First-principles data

crystal	space group	functional	remark	result
Rh5Si3	Pbam	r2SCAN+rVV10//rev-vdW-DF2	not checked against measurements	formation free energy at 200 °C including harmonic vibrational contributions -0.792 eV atom⁻¹; formation free energy at 300 °C including harmonic vibrational contributions -0.794 eV atom⁻¹; formation free energy at 400 °C including harmonic vibrational contributions -0.797 eV atom⁻¹
Pt₇Zn₁₂	Pbam, #55	RPBE//rev-vdW-DF2	not checked against measurements	formation free energy at 200 °C including harmonic vibrational contributions -0.466 eV atom⁻¹; formation free energy at 300 °C including harmonic vibrational contributions -0.463 eV atom⁻¹; formation free energy at 400 °C including harmonic vibrational contributions -0.461 eV atom⁻¹
D022 vanadium trialuminide	-	optB88-vdW//rev-vdW-DF2	not checked against measurements	formation free energy at 200 °C including harmonic vibrational contributions -0.244 eV atom⁻¹; formation free energy at 300 °C including harmonic vibrational contributions -0.236 eV atom⁻¹; formation free energy at 400 °C including harmonic vibrational contributions -0.228 eV atom⁻¹
zinc-blende CuCl	F-43m	r2SCAN+rVV10//rev-vdW-DF2	not checked against measurements; has imaginary modes	ΔGf(200 °C) from Cu(s) and Cl₂(g, 1 bar), harmonic approximation -0.440 eV atom⁻¹; ΔGf(300 °C) from Cu(s) and Cl₂(g, 1 bar), harmonic approximation -0.413 eV atom⁻¹; ΔGf(400 °C) from Cu(s) and Cl₂(g, 1 bar), harmonic approximation -0.387 eV atom⁻¹
karelianite (vanadium sesquioxide)	-	r2SCAN+rVV10//rev-vdW-DF2	not checked against measurements; open d shells are described poorly without a U; a lower electronic state may exist	ΔGf(200 °C) from V(s) and O₂(g, 1 bar), harmonic approximation -2.383 eV atom⁻¹; ΔGf(300 °C) from V(s) and O₂(g, 1 bar), harmonic approximation -2.323 eV atom⁻¹; ΔGf(400 °C) from V(s) and O₂(g, 1 bar), harmonic approximation -2.264 eV atom⁻¹
WOF₃	P2₁2₁2₁, #19	r2SCAN+rVV10//rev-vdW-DF2	not checked against measurements; open d shells are described poorly without a U	harmonic free energy of formation at 200 °C from solid W and O₂ gas at 1 bar and F₂ gas at 1 bar -2.328 eV atom⁻¹; harmonic free energy of formation at 300 °C from solid W and O₂ gas at 1 bar and F₂ gas at 1 bar -2.263 eV atom⁻¹; harmonic free energy of formation at 400 °C from solid W and O₂ gas at 1 bar and F₂ gas at 1 bar -2.199 eV atom⁻¹
rock-salt HfC	Fm-3m	RPBE//rev-vdW-DF2	not checked against measurements	formation free energy at 200 °C including harmonic vibrational contributions -0.901 eV atom⁻¹; formation free energy at 300 °C including harmonic vibrational contributions -0.897 eV atom⁻¹; formation free energy at 400 °C including harmonic vibrational contributions -0.894 eV atom⁻¹
Hf₂Al	I4/mcm, #140	rev-vdW-DF2	not checked against measurements	formation free energy at 200 °C including harmonic vibrational contributions -0.243 eV atom⁻¹; formation free energy at 300 °C including harmonic vibrational contributions -0.240 eV atom⁻¹; formation free energy at 400 °C including harmonic vibrational contributions -0.237 eV atom⁻¹